{"compound": "o-HfO2", "space_group": "Pca2_1", "system": "tungsten-for-hafnium substitution (W_Hf), charge -3, spin 1/2, about C1 symmetry, nucleus: Hf with 7 O at 2.04 to 2.51 Å, 2.94 Å from the atom with the most spin", "method": "HSE06", "remark": "hardly checked against measurements for such a metal; the electron may be partly the host's own; the isotropic part lacks core polarization", "¹⁷⁷Hf principal hyperfine coupling constant (smallest in magnitude) [MHz]": -11.3, "principal component of A(¹⁷⁷Hf) with the second-largest magnitude [MHz]": -13.2, "¹⁷⁷Hf HFC principal value Aii (greatest in magnitude) [MHz]": -13.9}